First-principles data

The point defect $\mathrm{H_{i}}^{×}$ in MgZnF$_{4}$ (Cmmm) (under -2% of biaxial strain in the (001) plane ({001} on the underlying tetragonal axes), 24-atom cell, from the pure elements) was studied in DFT-LDA, where its formation energy equals 2.51 eV.
The point defect $\mathrm{C_{i}}^{×}$ in δ-hafnium nitride (32-atom cell, N-rich) was studied in GGA-PBE (remark: doubtful), where its formation energy equals 4.08 eV.
The point defect $\mathrm{Va_{Te}}^{×}$ (site 9 of 9) in BiSbTe$_{3}$ (P1) (30-atom cell, from the pure elements) was studied in PBE+D3(BJ), where its formation energy equals 1.53 eV.
Within SevenNet-0 (machine-learned potential), the point defect $\mathrm{In_{Ga}}^{×}$ in IGZO (Imma) (28-atom cell, from the pure elements) is found to have a formation energy of 0.88 eV.
Within GGA-PBE, the point defect $\mathrm{Ge_{Si}}^{×}$ in SnGe$_{3}$Si$_{2}$N$_{8}$ (C2) (28-atom cell, from the pure elements) (remark: doubtful: it includes the strain energy of another functional's geometry) is found to have a formation energy of 2.81 eV.
The point defect $\mathrm{Al_{Sc}}^{×}$ in ScAlCS (Pmm2) (32-atom cell, from the pure elements) was studied in PET-OMat-S (machine-learned potential), where its formation energy equals 0.84 eV.
Within r²SCAN, the point defect $\mathrm{In_{Sb}}^{×}$ (site 2 of 7) in In$_{6}$GaSb$_{7}$ (R3m) (42-atom cell, from the pure elements) (remark: doubtful: it includes the strain energy of another functional's geometry) is found to have a formation energy of 1.50 eV.
Within r²SCAN, the point defect $\mathrm{Va_{Ge}}^{×}$ (next to 4 Ge) in SnGe$_{3}$ (P3m1) (36-atom cell, Ge-rich) is found to have a formation energy of 1.43 eV.
A neutral C interstitial in C (R-3m) (36-atom cell, from the pure elements) was studied in DFT-LDA, where its formation energy equals 8.56 eV.
The point defect $\mathrm{Va_{Mg}}^{×}$ (site 1 of 2) in Mg$_{2}$SnGeO$_{6}$ (R3) (40-atom cell, from the pure elements) was studied in GGA-PBE (remark: doubtful: it includes the strain energy of another functional's geometry), where its formation energy equals 8.90 eV.
The point defect $\mathrm{Va_{Pd}}^{×}$ in CeMg2Si2-type BaPd$_{2}$As$_{2}$ (30-atom cell, from the pure elements) was studied in PET-OMat-S (machine-learned potential) (remark: doubtful: it relaxed to a cell whose proportions differ from the given one's by over 8%), where its formation energy equals 1.03 eV.
The point defect $\mathrm{Li_{i}}^{×}$ in GaAl$_{2}$N$_{3}$ (P3m1) (24-atom cell, from the pure elements) was studied in GGA-PBEsol, where its formation energy equals 2.26 eV.